First-principles data

We ran r²SCAN on LiCu₂O₃ [C2/m, no. 12] and found that its largest site-resolved magnetic moment is 0.62 Bohr magnetons, its magnetic polarization J is 0.11 T and its absolute DOS spin polarization at EF is 49 %.
When Mn₂SbI [P6̄m2, no. 187] is calculated with r²SCAN+rVV10, the largest site-resolved magnetic moment is 4.27 Bohr magnetons, the magnetic polarization J is 0.00 T and the energy change from FM to the most stable non-FM ordering is -140.3 meV per magnetic atom.
In experiments on SrMnO3 (cubic, Pm-3m), the ordered moment is 2.6 μB (for Mn, 77 K). We ran r²SCAN+U on SrMnO₃ [P6₃mc, no. 186] and found that its largest site-resolved magnetic moment is 2.52 Bohr magnetons, its magnetic polarization J is 0.00 T and its energy change from FM to the most stable non-FM ordering is -103.8 meV per magnetic atom.
In experiments on GdMo6S8 (R-3), the ordered moment is 6.5 μB (Chevrel, for Gd, z-component, low-temperature saturated, neutron diffraction). When GdMo₆S₈ [R3̄, no. 148] is calculated with r²SCAN (remark: the magnetic order is undecided), the largest site-resolved magnetic moment is 6.95 Bohr magnetons, the magnetic polarization J is 0.00 T and the absolute DOS spin polarization at EF is 0.0 %.